PBE gives the zirconium vanadium nitride ZrVN₂ in Pmmn, #59 a crystallographic density Dx of 6.836 g/cm3, a mean NN distance of 2.147 Å, a lattice parameter a of 3.008 Å, a b-axis lattice constant of 5.342 Å, a cell parameter along the c axis of 5.145 Å and an average distance from the V site to its 6 nearest neighbors of 2.120 Å.

r²SCAN gives the lead zirconium ruthenium oxide Pb₂ZrRuO₆ in P4mm, #99 (at 8 GPa) a crystallographic density Dx of 9.090 g/cm3, a mean NN distance of 2.091 Å and a shortest interatomic distance involving Pb of 2.603 Å.

PBEsol predicts that the cobalt zinc telluride CoZnTe₂ in R3̄m, #166 has a crystallographic density Dx of 7.833 g/cm3, a mean NN distance of 2.646 Å, a lattice parameter a of 3.784 Å, a cell parameter along the c axis of 19.46 Å and an average distance from the Co site to its 6 nearest neighbors of 2.562 Å.

r²SCAN gives B1 F2 Na1 O3 Zn2 in C2, #5 (at 5 GPa) a crystallographic density Dx of 4.379 g/cm3, a mean NN distance of 1.718 Å and a shortest interatomic distance involving Zn of 1.923 Å.

PBEsol gives SnGe5Se6 in Pm a crystallographic density Dx of 5.792 g/cm3, a mean NN distance of 2.666 Å, a lattice parameter a of 4.036 Å, a b-axis lattice constant of 11.93 Å, a cell parameter along the c axis of 5.693 Å and an interaxial angle β in the conventional cell of 91.89 deg.

PBE gives P2 S1 Zn4 in P4/mmm, #123 a crystallographic density Dx of 4.667 g/cm3, a mean NN distance of 2.495 Å, a lattice parameter a of 5.040 Å, a cell parameter along the c axis of 4.981 Å and an average distance from the P site to its 6 nearest neighbors of 2.510 Å.

r²SCAN predicts that Ge1 O8 Pb1 Si2 in P3, #143 has a crystallographic density Dx of 3.536 g/cm3, a mean NN distance of 1.659 Å, a lattice parameter a of 5.209 Å, a cell parameter along the c axis of 9.272 Å and an average distance from the Pb site to its 4 nearest neighbors of 2.034 Å.

r²SCAN+D3(BJ) predicts that Ge1 N2 Zn1 in P6̄m2, #187 has a crystallographic density Dx of 5.429 g/cm3, a mean NN distance of 1.865 Å, a lattice parameter a of 3.230 Å, a cell parameter along the c axis of 5.620 Å and an average distance from the Ge site to its 3 nearest neighbors of 1.865 Å.

PBEsol gives the aluminum indium nitride Al₃InN₄ in Pm3̄m, #221 a crystallographic density Dx of 5.445 g/cm3, a mean NN distance of 2.125 Å, a lattice parameter a of 4.251 Å and an average distance from the Al site to its 6 nearest neighbors of 2.125 Å.

PBE predicts that Se4 Sn1 Te1 Zn4 in R3m, #160 has a crystallographic density Dx of 4.460 g/cm3, a mean NN distance of 2.502 Å, a lattice parameter a of 4.091 Å, a cell parameter along the c axis of 63.47 Å and an average distance from the Zn site to its 6 nearest neighbors of 3.243 Å.

PBEsol gives Al2 As3 In2 P1 in R3m, #160 a crystallographic density Dx of 4.519 g/cm3, a mean NN distance of 2.465 Å, a lattice parameter a of 4.124 Å, a cell parameter along the c axis of 40.37 Å and an average distance from the P site to its 4 nearest neighbors of 2.492 Å.

PBE gives the magnesium zinc selenide MgZnSe₂ in P3m1, #156 a crystallographic density Dx of 4.068 g/cm3, a mean NN distance of 2.513 Å, a lattice parameter a of 4.146 Å, a cell parameter along the c axis of 6.789 Å and a shortest interatomic distance involving Zn of 2.486 Å.